DFT results

## dissociation of adsorbed CH3I into adsorbed CH3 and I on Mo/Si-terminated tetragonal MoSi2(110)
rev-vdW-DF2 results
C-I distance in the transition state (breaking bond): 2.73 Å
magnitude of the transition state's imaginary frequency (rigid slab): 305 cm-1
net Bader charge on the adsorbate in the transition state: -0.32 e
zero-point correction to the forward barrier: -0.09 eV

## the reaction CH3CH2I* → C2H5* + I* on Ru(0001) precovered with 2.5 acac per nm², 1.59 nm² cell, acac: acetylacetonate
rev-vdW-DF2 results
C-I distance in the transition state (breaking bond): 2.85 Å
magnitude of the transition state's imaginary frequency (rigid slab): 267 cm-1
net Bader charge on the adsorbate in the transition state: -0.09 e
zero-point correction to the forward barrier: -0.07 eV